Relaxed structures from a DFT study of the reaction NH3(g) → NH2* + H* (dissociative adsorption) at the two atoms of one dimer (bare Si and bare Si) on otherwise H-covered 3C-SiC(001)-2×1

They can include metastable forms and reference structures, such as a clean host or a free molecule. Learned potentials proposed many of the starting structures, and made any amorphous part.

A slab (C48H33NSi64), relaxed in r2SCAN+rVV10 with the first 48 atoms held:
146
Lattice="12.311 0 0 0 12.311 0 0 0 22.5" pbc="T T F"
H 1.539 1.739 6
H 4.617 1.739 6
H 7.694 1.739 6
H 10.772 1.739 6
H 1.539 4.416 6
H 4.617 4.416 6
H 7.694 4.416 6
H 10.772 4.416 6
H 1.539 7.895 6
H 4.617 7.895 6
H 7.694 7.895 6
H 10.772 7.895 6
H 1.539 10.572 6
H 4.617 10.572 6
H 7.694 10.572 6
H 10.772 10.572 6
Si 1.539 1.21 7.393
Si 4.617 1.21 7.393
Si 7.694 1.21 7.393
Si 10.772 1.21 7.393
Si 1.539 4.946 7.393
Si 4.617 4.946 7.393
Si 7.694 4.946 7.393
Si 10.772 4.946 7.393
Si 1.539 7.365 7.393
Si 4.617 7.365 7.393
Si 7.694 7.365 7.393
Si 10.772 7.365 7.393
Si 1.539 11.101 7.393
Si 4.617 11.101 7.393
Si 7.694 11.101 7.393
Si 10.772 11.101 7.393
C 0 1.539 8.399
C 3.078 1.539 8.399
C 6.156 1.539 8.399
C 9.233 1.539 8.399
C 0 4.617 8.399
C 3.078 4.617 8.399
C 6.156 4.617 8.399
C 9.233 4.617 8.399
C 0 7.694 8.399
C 3.078 7.694 8.399
C 6.156 7.694 8.399
C 9.233 7.694 8.399
C 0 10.772 8.399
C 3.078 10.772 8.399
C 6.156 10.772 8.399
C 9.233 10.772 8.399
Si 3.091 0 9.527
Si 6.145 0 9.525
Si 9.245 0 9.525
Si 12.299 0 9.525
Si 3.09 3.078 9.457
Si 6.146 3.078 9.456
Si 9.243 3.078 9.457
Si 12.297 3.078 9.455
Si 3.091 6.155 9.527
Si 6.149 6.155 9.528
Si 9.247 6.155 9.528
Si 12.296 6.155 9.527
Si 3.09 9.233 9.457
Si 6.146 9.233 9.456
Si 9.243 9.233 9.457
Si 12.297 9.233 9.455
C 1.538 3.078 10.535
C 7.689 3.078 10.532
C 1.539 9.233 10.535
C 7.689 9.233 10.532
C 1.54 0 10.576
C 4.618 0 10.63
C 7.693 0 10.575
C 10.774 0 10.625
C 4.617 3.079 10.588
C 10.774 3.076 10.583
C 1.539 6.156 10.576
C 4.619 6.155 10.631
C 7.696 6.155 10.576
C 10.774 6.155 10.627
C 4.617 9.232 10.588
C 10.774 9.235 10.583
Si 1.537 1.552 11.623
Si 7.699 1.554 11.619
Si 1.531 4.603 11.622
Si 7.726 4.609 11.632
Si 1.531 7.708 11.622
Si 7.726 7.702 11.632
Si 1.537 10.759 11.623
Si 7.699 10.757 11.619
Si 4.618 1.552 11.718
Si 10.771 1.552 11.713
Si 4.619 4.604 11.717
Si 10.761 4.602 11.719
Si 4.619 7.707 11.717
Si 10.761 7.709 11.719
Si 4.618 10.759 11.718
Si 10.771 10.759 11.713
C 0.019 1.545 12.76
C 3.059 1.546 12.762
C 6.177 1.545 12.763
C 9.215 1.542 12.756
C 0.015 4.609 12.761
C 3.058 4.609 12.761
C 6.173 4.607 12.771
C 9.218 4.605 12.751
C 0.016 7.702 12.761
C 3.059 7.702 12.761
C 6.173 7.704 12.771
C 9.218 7.707 12.751
C 0.019 10.766 12.76
C 3.059 10.765 12.762
C 6.177 10.766 12.763
C 9.215 10.769 12.756
Si 6.682 6.156 13.662
Si 0.345 0 13.788
Si 2.727 0 13.789
Si 6.511 0 13.79
Si 8.891 0 13.784
Si 0.34 3.078 13.805
Si 2.722 3.076 13.803
Si 6.533 3.07 13.798
Si 8.913 3.087 13.794
Si 0.312 6.155 13.792
Si 2.685 6.155 13.751
Si 0.341 9.233 13.805
Si 2.723 9.235 13.803
Si 6.533 9.24 13.798
Si 8.913 9.224 13.794
Si 9.029 6.156 13.968
H 3.436 0 15.096
H 5.798 0 15.095
H 9.597 0 15.091
H 11.952 0 15.096
H 3.447 3.089 15.104
H 5.812 3.082 15.108
H 9.609 3.076 15.107
H 11.946 3.076 15.112
H 3.336 6.155 15.108
H 11.978 6.156 15.127
H 3.448 9.223 15.104
H 5.813 9.228 15.108
H 9.609 9.236 15.107
H 11.946 9.235 15.112
H 4.86 6.143 15.389
N 5.892 6.157 15.402
H 6.223 5.345 15.922
H 6.197 6.989 15.907

A slab (C48H33NSi64), relaxed in r2SCAN+rVV10 with the first 48 atoms held:
146
Lattice="12.311 0 0 0 12.311 0 0 0 22.5" pbc="T T F"
H 1.539 1.739 6
H 4.617 1.739 6
H 7.694 1.739 6
H 10.772 1.739 6
H 1.539 4.416 6
H 4.617 4.416 6
H 7.694 4.416 6
H 10.772 4.416 6
H 1.539 7.895 6
H 4.617 7.895 6
H 7.694 7.895 6
H 10.772 7.895 6
H 1.539 10.572 6
H 4.617 10.572 6
H 7.694 10.572 6
H 10.772 10.572 6
Si 1.539 1.21 7.393
Si 4.617 1.21 7.393
Si 7.694 1.21 7.393
Si 10.772 1.21 7.393
Si 1.539 4.946 7.393
Si 4.617 4.946 7.393
Si 7.694 4.946 7.393
Si 10.772 4.946 7.393
Si 1.539 7.365 7.393
Si 4.617 7.365 7.393
Si 7.694 7.365 7.393
Si 10.772 7.365 7.393
Si 1.539 11.101 7.393
Si 4.617 11.101 7.393
Si 7.694 11.101 7.393
Si 10.772 11.101 7.393
C 0 1.539 8.399
C 3.078 1.539 8.399
C 6.156 1.539 8.399
C 9.233 1.539 8.399
C 0 4.617 8.399
C 3.078 4.617 8.399
C 6.156 4.617 8.399
C 9.233 4.617 8.399
C 0 7.694 8.399
C 3.078 7.694 8.399
C 6.156 7.694 8.399
C 9.233 7.694 8.399
C 0 10.772 8.399
C 3.078 10.772 8.399
C 6.156 10.772 8.399
C 9.233 10.772 8.399
Si 3.091 0 9.526
Si 6.145 0 9.525
Si 9.246 0 9.526
Si 12.299 0 9.525
Si 3.089 3.078 9.456
Si 6.146 3.078 9.456
Si 9.243 3.078 9.457
Si 12.297 3.078 9.456
Si 3.091 6.155 9.526
Si 6.149 6.156 9.528
Si 9.248 6.155 9.529
Si 12.296 6.155 9.527
Si 3.089 9.233 9.456
Si 6.146 9.233 9.456
Si 9.243 9.233 9.457
Si 12.297 9.233 9.456
C 1.538 3.078 10.534
C 7.689 3.078 10.532
C 1.538 9.233 10.534
C 7.689 9.233 10.532
C 1.54 0 10.577
C 4.618 0 10.63
C 7.693 0 10.575
C 10.774 0 10.626
C 4.616 3.078 10.587
C 10.773 3.076 10.584
C 1.539 6.156 10.576
C 4.619 6.156 10.63
C 7.697 6.155 10.577
C 10.774 6.155 10.628
C 4.616 9.233 10.587
C 10.774 9.234 10.584
Si 1.537 1.552 11.623
Si 7.699 1.554 11.619
Si 1.532 4.604 11.621
Si 7.726 4.609 11.633
Si 1.532 7.708 11.621
Si 7.726 7.702 11.632
Si 1.537 10.759 11.623
Si 7.699 10.757 11.619
Si 4.618 1.552 11.718
Si 10.771 1.552 11.713
Si 4.617 4.603 11.715
Si 10.762 4.603 11.721
Si 4.617 7.708 11.714
Si 10.762 7.708 11.721
Si 4.618 10.759 11.718
Si 10.771 10.759 11.713
C 0.019 1.546 12.76
C 3.059 1.546 12.762
C 6.177 1.545 12.763
C 9.215 1.542 12.757
C 0.018 4.61 12.762
C 3.058 4.609 12.758
C 6.171 4.605 12.769
C 9.218 4.605 12.753
C 0.018 7.701 12.762
C 3.058 7.702 12.758
C 6.171 7.705 12.768
C 9.218 7.706 12.753
C 0.019 10.765 12.76
C 3.059 10.765 12.762
C 6.177 10.766 12.763
C 9.215 10.769 12.757
Si 6.673 6.155 13.657
Si 0.346 0 13.788
Si 2.727 0 13.79
Si 6.511 0 13.79
Si 8.891 0 13.784
Si 0.341 3.079 13.805
Si 2.723 3.078 13.8
Si 6.532 3.071 13.799
Si 8.913 3.087 13.796
Si 0.322 6.156 13.795
Si 2.701 6.156 13.761
Si 0.341 9.232 13.805
Si 2.723 9.233 13.8
Si 6.533 9.24 13.797
Si 8.913 9.224 13.796
Si 9.018 6.155 13.965
H 3.436 0 15.096
H 5.797 0 15.095
H 9.596 0 15.092
H 11.952 0 15.096
H 3.448 3.095 15.102
H 5.807 3.083 15.106
H 9.608 3.075 15.109
H 11.947 3.076 15.111
H 3.39 6.157 15.088
H 11.974 6.156 15.123
H 3.448 9.218 15.102
H 5.807 9.224 15.105
H 9.607 9.236 15.109
H 11.947 9.235 15.112
N 5.905 6.155 15.431
H 5.247 5.392 15.583
H 5.414 7.027 15.629
H 6.686 6.064 16.082
